First-principles data

BaRb2SiSe4 [I-42m]
functional: rSCAN
remark: doubtful
hole mass (harmonic mean over directions): 1.521 m_e

ordered Si0.5Ge0.5 [P-6m2], +1.5% biaxial strain in the (10-10) plane
functional: r2SCAN
hole mass (harmonic mean over directions): 0.178 m_e
energy relative to the unstrained cell: 5.623 meV/atom
mean in-plane stress, positive in tension: 2.856 GPa

BaSbO3 [C2/m]
functional: vdW-DF2
remark: doubtful
hole mass (harmonic mean over directions): 0.743 m_e

AgLuO2 [P63/mmc]
functional: PBEsol
remark: doubtful
hole mass (harmonic mean over directions): 1.254 m_e

C16H14IN3S2 [P1], at 6 GPa
functional: HSE06+D3(BJ)
remark: doubtful
hole mass (harmonic mean over directions): 5.782 m_e

FeK2FCl4 [P4/mmm]
functional: PBEsol
remark: not the ground state; doubtful: the gap is so narrow that the bands may be inverted
hole mass (harmonic mean over directions): 1.606 m_e

Pb2BO3Br [P321]
functional: AM05
hole mass (harmonic mean over directions): 1.063 m_e
shear modulus (Hill average): 12.77 GPa
Young's modulus (Hill average): 33.33 GPa
elastic constant C11: 66.21 GPa
elastic constant C12: 38.72 GPa

AlInCu2O4 [P2/m], +1% biaxial strain in the (100) plane
functional: r²SCAN+D4
remark: doubtful
hole mass (harmonic mean over directions): 1.202 m_e

CaH2F4 [Fddd]
functional: r2SCAN
hole mass (harmonic mean over directions): 4.815 m_e
shear modulus (Hill average): 25.47 GPa
Young's modulus (Hill average): 67.31 GPa
Poisson's ratio (Hill average): 0.321
longitudinal speed of sound in a polycrystal: 6.029 km/s

Sn2S3Se [P-1], -3.6% biaxial strain in the (001) plane
functional: r²SCAN+D3(BJ)
hole mass (harmonic mean over directions): 0.588 m_e
energy relative to the unstrained cell: 17.73 meV/atom
mean in-plane stress, positive in tension: -3.494 GPa

Hf2InCuO6 [R3]
functional: TM
remark: doubtful
hole mass (harmonic mean over directions): 4.543 m_e

La3Y2LuO9 [P3m1]
functional: SG4
remark: doubtful
hole mass (harmonic mean over directions): 4.520 m_e

C2H6Hg2O6S2 [C2/c], at 6 GPa
functional: LDA
remark: doubtful
hole mass (harmonic mean over directions): 1.290 m_e

CH4N2Se [Pmc21]
functional: PBEsol+D3(BJ)
hole mass (harmonic mean over directions): 1.150 m_e

Ga2Sc2YN5 [R3m]
functional: PBEsol
hole mass (harmonic mean over directions): 0.521 m_e

RaSnCl6 [R-3]
functional: MS1
hole mass (harmonic mean over directions): 3.030 m_e

alpha-lead(II) oxide [P4/nmm], +1% uniaxial strain along [100]
functional: LDA
remark: doubtful
hole mass (harmonic mean over directions): 2.044 m_e

C7H5As [Pc]
functional: HISS+SOC
remark: doubtful
hole mass (harmonic mean over directions): 1.473 m_e

Ba2HfGeO6 [P4/mmm]
functional: LDA
remark: doubtful
hole mass (harmonic mean over directions): 1.093 m_e

H8Ni3P2O12 [P21/c]
functional: PBEsol+SOC
remark: doubtful
hole mass (harmonic mean over directions): 5.561 m_e

Ag2CdZn3Ga2S8 [P1], at 2 GPa
functional: PBEsol
hole mass (harmonic mean over directions): 0.442 m_e

ordered In0.75Ga0.25Te, atomically thin sheet
functional: r2SCAN
hole mass (harmonic mean over directions): 2.702 m_e

C3H20N4Se10 [Fmm2]
functional: r²SCAN+rVV10
remark: doubtful
hole mass (harmonic mean over directions): 3.823 m_e

GaYI2Cl2 [P-1], +1% biaxial strain in the (001) plane
functional: vdW-DF
hole mass (harmonic mean over directions): 0.794 m_e